Simulation summary

formula  space group  case  method  remark  result
ordered Ge0.5Si2.5N4  I-4, no. 82  -  DFT-PBE  doubtful  harmonic mean of the directional hole effective masses 1.293 m0
Ge3Si3N8  Imm2  +2.25% uniaxial strain along [100], other dimensions held  PBE+D3(BJ)  doubtful  harmonic mean of the directional hole effective masses 0.787 m0
AlNbO4 (aluminium niobate)  Imm2, no. 44  +2% biaxial strain parallel to (001)  GLLB-SC  doubtful  harmonic mean of the directional hole effective masses 3.703 m0
trigonal LN  -  -2% [1-100] uniaxial strain  AM05  -  harmonic mean of the directional hole effective masses 1.922 m0
Sr2ZrTiO6  I4/m  +5.4% shear strain between [100] and [001]  DFT-PBEsol  doubtful  harmonic mean of the directional hole effective masses 2.192 m0
ZnCd3Se4  P-43m  -  DFT-PBE  -  harmonic mean of the directional hole effective masses 0.166 m0
Cd2Zn2S3Se  P3m1  -  DFT-PBEsol  -  harmonic mean of the directional hole effective masses 0.338 m0; G_VRH 22.07 GPa; Young's modulus (Voigt–Reuss–Hill average) 59.39 GPa; C11 90.46 GPa; C12 49.13 GPa
GaNbO6Pb2  P4/mmm, no. 123  under biaxial strain of +1% in the (100) plane, other dimensions fixed  DFT-PBEsol  -  harmonic mean of the directional hole effective masses 0.473 m0; E_strain 2.758 meV per atom; average of the two in-plane principal stresses (tension taken as positive) 3.890 GPa